Calculated properties

According to r2SCAN + transition-state theory, V_O defect in amorphous Ga₂O₃ (realization no. 5 of the 180-atom cell) (remark: a learned potential made the glass; not checked against measurements) has a log10 of the diffusivity's Arrhenius prefactor in cm²/s (charge +2, 100 to 400 °C) of 0.4. At the HSE06 + transition-state theory with r2SCAN prefactors level, interstitial H in non-crystalline Ga-Zn oxide of metal ratio Ga:Zn = 2:1 (realization no. 8 of the 168-atom cell) (remark: a learned potential made the glass; the activation energy is too high, to judge by measurements) shows a log10 of the diffusivity's Arrhenius prefactor in cm²/s (charge +1, 100 to 400 °C) of -1.4. According to HISS + transition-state theory with r2SCAN prefactors, interstitial H in amorphous In-Ga-Zn oxide (In:Ga:Zn = 2:3:1) (174-atom sample no. 1) (remark: a learned potential made the glass; the activation energy is too high, to judge by measurements) has a log10 of the diffusivity's Arrhenius prefactor in cm²/s (charge +1, 100 to 400 °C) of -1.0. At the r2SCAN + transition-state theory level, oxygen vacancy (V_O) in amorphous indium gallium oxide with In:Ga = 1:1 (realization no. 1 of the 180-atom cell) (remark: a learned potential made the glass; not checked against measurements) shows a log10 of the diffusivity's Arrhenius prefactor in cm²/s (charge +2, 100 to 400 °C) of -1.9. At the HISS + transition-state theory with r2SCAN prefactors level, interstitial H in amorphous In-Ga-Zn-O with an In:Ga:Zn atomic ratio of 2:1:2 (realization no. 2 of the 161-atom cell) (remark: a learned potential made the glass; the activation energy is too high, to judge by measurements) shows a log10 of the diffusivity's Arrhenius prefactor in cm²/s (charge +1, 100 to 400 °C) of -0.4. According to r2SCAN + transition-state theory, interstitial H in amorphous In-Ga-Zn oxide (In:Ga:Zn = 1:4:1) (174-atom sample no. 8) (remark: a learned potential made the glass; the activation energy is too high, to judge by measurements) has a log10 of the diffusivity's Arrhenius prefactor in cm²/s (charge +1, 100 to 400 °C) of -0.2.